Simulation summary

Crystal & Symmetry & Case & Functional & Bulk modulus [GPa] & experimental value \\
\hline
La & #225 & pressure: 8 GPa & DFT-PBE & 47 & La (hexagonal, P63/mmc) at ambient pressure: bulk modulus = 24.29 GPa \\
MgHg$_2$N$_2$ & #164 & - & DFT-PBE & 91 & - \\
SnSi$_5$Ge$_6$ & #6 & - & GFN1-xTB (tight binding) & 74 & - \\
ZrHfC$_2$ & #123 & - & DFT-PBE & 231 & - \\
SrMg$_2$Sb$_2$ & #164 & - & PET-MAD-S 1.6 (machine-learned potential) & 38 & - \\
PdPt$_3$ & #166 & - & MACE-MPA-0 (machine-learned potential) & 227 & - \\
Al4P2AsSb & Cm & - & GFN1-xTB (tight binding) & 65 & - \\
ZrV$_3$N$_4$ & #221 & - & DFT-r2SCAN & 301 & - \\
C15 CaAl2 & Fd-3m & - & PBEsol+D3(BJ) & 65 & bulk modulus = 47 GPa \\
MnFe$_2$Co$_9$ & #123 & - & MEAM (force field) & 204 & - \\
InAl$_3$PSbAs$_2$ & #38 & - & PET-OMat-S (machine-learned potential) & 57 & - \\
Na2InCrO4 & C2/m & - & MACE-MPA-0 (machine-learned potential) & 98 & - \\
TaSiC2 & P63mc & - & MACE-MPA-0 (machine-learned potential) & 163 & - \\
LaInNi$_2$O$_6$ & #146 & - & PET-OMat-S (machine-learned potential) & 119 & - \\
NbWS2Se2 & P3m1 & - & GFN1-xTB (tight binding) & 56 & - \\
MgO & #225 & - & MACE-MPA-0 (machine-learned potential) & 148 & bulk modulus = 159.9 GPa (isothermal, acoustic) \\